Simulation summary

* Ir(111), with a quarter layer of O in fcc hollows (2×2), W atom (in Cl3OW; bonded to O and 3 Cl, and to O and Ir of the surface) of reacted WOCl4 (split into Cl3OW (on Ir and O) and Cl (on Ir)), coverage 0.98 per nm²: RPBE ΔSCF on r2SCAN+rVV10 geometries (remark: not checked against measurements; other products may be lower; less sure for a transition metal in a compound) vacuum-referenced W 4f7/2 BE shift (WF of the adsorbate-free surface added) from W coordinated to O and 4 Cl in WOCl4 vapor -3.54 eV